First-principles data

With DFT-PBE, we obtain for the Pb<sub>2</sub>Cd<sub>2</sub>CuAu(110) surface (space group F222) (film thickness 9.5 Å) a work function Φ of 3.91 eV.
Calculations on Ga replacing Ge (site 1 of 8) in Ge<sub>4</sub>Si (space group Cm) (sublattice concentration 1/24) with DFT (LDA) (remark: doubtful) yield a substitutional energy of 0.22 eV.
With PBE+D3(BJ), we obtain for a free-standing 2D crystal of CdI2-type SnSe<sub>2</sub> (N = 5 layers) an EA of 5.31 eV. In experiments on SnSe2 (P-3m1), the electron affinity is 5.18 eV (n-type).
Calculations on the neutral O vacancy (site 1 of 3) in In<sub>2</sub>Si<sub>2</sub>O<sub>7</sub> (space group C2/m) (relative to the pure elements, supercell of 33 atoms) with DFT-PBE yield a formation energy of 4.69 eV.